Q: What does r2SCAN+rVV10 give for AlNSiTe2 [P3m1]?
A: The density is 4.15 g/cm³, the energy above competing phases is 476 meV/atom and the cohesive energy is 3.95 eV/atom.

Task: estimate the HSEsol result for O4TiW [P2_1/c].
Answer: energy of formation -2.60 eV per atom